According to r²SCAN+rVV10, orthorhombic Ba₂ScSe₅Zn (Cmc2₁) has a nearest neighbours (Zn–Se) of 2.39 Å, a nearest neighbours (Sc–Se) of 2.62 Å and a nearest neighbours (Ba–Se) of 3.19 Å.
According to r2SCAN, orthorhombic Cu₅Pd₂Si (Pbam) has a nearest neighbours (Pd–Si) of 2.41 Å and a nearest neighbours (Cu–Cu) of 2.54 Å.
At the r2SCAN level, orthorhombic AlCaGe (Pnma) shows a nearest neighbours (Al–Ge) of 2.59 Å and a nearest neighbours (Ca–Ge) of 3.04 Å.
At the r2SCAN level, tetragonal CrPtRh (I4mm) shows a nearest neighbours (Cr–Rh) of 2.61 Å and a nearest neighbours (Cr–Pt) of 2.68 Å.
At the r²SCAN+rVV10 level, orthorhombic C₁₂H₁₄Cl₂N₂ (Pnnm) shows a nearest neighbours (C–H) of 1.08 Å, a nearest neighbours (C–N) of 1.35 Å, a nearest neighbours (C–C) of 1.38 Å and a nearest neighbours (H–Cl) of 2.43 Å.
According to r²SCAN+U, Ba9Ca3La4Fe8O30 (P1) has a nearest neighbours (Fe–O) of 1.84 Å, a nearest neighbours (Ca–O) of 2.30 Å, a nearest neighbours (La–O) of 2.35 Å and a nearest neighbours (Ba–O) of 2.57 Å.
At the r²SCAN+rVV10 level, monoclinic Ac₂K₃S₆Sc (C2/m) shows a nearest neighbours (Sc–S) of 2.67 Å, a nearest neighbours (Ac–S) of 2.97 Å and a nearest neighbours (K–S) of 3.15 Å.
According to r²SCAN+rVV10, orthorhombic BrF₈Sb (Pcca) has a nearest neighbours (Br–F) of 1.74 Å and a nearest neighbours (Sb–F) of 1.87 Å.